Calculated properties

Q: What does HSE06@PBE give for a two-dimensional (2D) nanosheet of SnGeSb₄Te₈ (space group Cm) (1 layer) (remark: doubtful)?
A: The ionization potential is 5.08 eV.

Q: What does DFT-PBE give for a two-dimensional (2D) nanosheet of gallium monosulfide (GaS)?
A: The ionization potential is 6.28 eV.

Q: What does r2SCAN+rVV10 give for a two-dimensional (2D) nanosheet of Ga₂TeSe (space group R3m) (2 layers) (remark: doubtful)?
A: The ionization potential is 5.70 eV.

Q: What does DFT-PBE give for a neutral Se monovacancy (next to 1 Bi and 2 Sb) in a sheet of BiSbSeTe₂ (20-atom cell) (remark: doubtful)?
A: The ionization potential is 4.88 eV.